DFT results

## H-adsorbed Cu(100) (θ = 7.9 H/nm², initially adsorbate-free surface), reaction H(g) → H(surface), surface area of 1.01 nm² per cell
RPBE//r²SCAN+rVV10 results
remark: r2SCAN+rVV10 missed its lab check; a rebuilt layer, which a real surface needn't reach
coverage-averaged reaction energy, 0 → this coverage: -2.33 eV

## the reaction NHN* → NH* + N* on Mo(321)
optB88-vdW//rev-vdW-DF2 results
remark: the same calculation in rev-vdW-DF2 missed its lab check
forward barrier E$_a$,fwd, referenced to the adsorbed reactant: 0.11 eV

## Pd2Si [P-62m], (20-21) surface, outer planes as cut: Pd/Pd2Si/Si/Pd at depths of 0.0/0.1/0.4/0.5 Å
rev-vdW-DF2 results
remark: not checked against measurements
work function φ: 4.93 eV
expt.: Pd2Si (P-62m): work function = 5.1 eV

## gas-phase cleavage of AlCl(OH)⁺ into AlCl and OH with charge retention on OH
ωB97M-V//ωB97X-D3(BJ) results
remark: not checked against measurements
dissociation energy D_0: 8.73 eV

## the (32-53) twin boundary in hcp Ru
r²SCAN results
maximum interstitial hole radius (hole center to nearest nucleus): 2.04 angstrom

## isolated neutral Ca–Cr atom pair, vs. E$_{cm}$, classical scattering on the repulsive part of V(r), lowest state found
scalar-relativistic r²SCAN results
remark: not checked against measurements
cross section for momentum transfer at an energy of 100 eV: 3.14 Å²
cross section for momentum transfer at an energy of 300 eV: 1.84 Å²
cross section for momentum transfer at an energy of 1000 eV: 0.967 Å²
cross section for momentum transfer at an energy of 3000 eV: 0.457 Å²

## chlorinated α-Al$_2$O$_3$(0001) surface with 5.1 terminal Cl/nm² and 5.1 bridging OH/nm², etch step *AlCl + *OH + HF(g) + HF(g) → *AlCl-F + HF(g) + H2O(g) (HF turning OH into H2O, with a second HF as the proton's relay), simulation cell of 1.37 nm²
transition-state theory on rev-vdW-DF2//r²SCAN+rVV10 results
remark: not checked against measurements
log10 of the rate constant in s⁻¹ for reaction from the adsorbed state at 25 °C: -7.6
log10 of the rate constant in s⁻¹ for reaction from the adsorbed state at 250 °C: 0.8
log10 of the rate constant in s⁻¹ for reaction from the adsorbed state at 600 °C: 5.1

## gas-phase reaction SnMeF3 → SnMeF2 + F
a collision-limit estimate on r²SCAN-D4//PBE0-D3(BJ) results
remark: not checked against measurements
maximum possible log10 k∞ at 200 °C, k∞ in s⁻¹: -34.0
maximum possible log10 k∞ at 300 °C, k∞ in s⁻¹: -25.0
maximum possible log10 k∞ at 400 °C, k∞ in s⁻¹: -18.6

## third TS of the aqueous GaCl$_2$(H$_2$O)-PH$_2$ + HCl reaction (Ga-P bond-breaking pathway, cluster model of GaP), 3 further explicit waters, etchant at 1 mol/L, its parts already together, a path on which the metal first binds the new group; at this point: Ga-P breaks
ωB97M-V/SMD//B3LYP-D4 results
WBI(Ga–P_leaving): 0.24
IAO partial charge of the central Ga: 0.82 e
leaving P atom charge (IAO): 0.14 e

## gas-phase reaction Ni(acac)2 → Ni(CH3C(O)CHCO)(acac) + CH3, acac: acetylacetonate
a collision-limit estimate on PBE0-D3(BJ) with Lindemann falloff results
remark: not checked against measurements; a ground state's spin is unsure
common logarithm of an upper bound to k in s⁻¹ at 300 °C, N$_2$ bath gas at 100 Pa: -8.1

## amorphous In-Ga-Zn oxide (In:Ga:Zn = 2:1:3), In atom (with a share of the trapped electrons; neighbours O at 2.10, 2.17 and 2.28 Å; nearest metal Ga at 2.66 Å; 1.72 Å from the defect) at an O vacancy holding one H (charge -1; as H on metal; the missing O was bonded to 1 In, 2 Ga and 1 Zn; nearest metals Ga at 1.3 Å, In at 1.7 Å, Zn at 2.7 Å, Ga at 3.1 Å and Zn at 3.3 Å)
HSE06 ΔSCF on r²SCAN geometries results
remark: not checked against measurements; a learned potential made the glass; metals trap two of the electrons, and in HSE06 such forms are almost never as stable as charge +1; without the cell's charged background, about 0.2 eV higher per unit of positive charge
In 3d core-level shift (CLS) from the mean In binding energy in the pristine film: -0.13 eV

## low-density amorphous InGaZnO$_4$ (4.75 g/cm³) with one O atom replaced by N, nearest neighbors of the original O atom: Ga (1.88 Å), Zn (2.01 Å), In (2.26 Å), In (2.45 Å)
HISS results
remark: a learned potential made the glass; not checked against measurements, and a related check on crystals missed; one site in one model
trap depth E$_c$ − E$_t$ (+1/−1): 0.99 eV
trap level E$_t$ − E$_v$ (+1/−1): 2.41 eV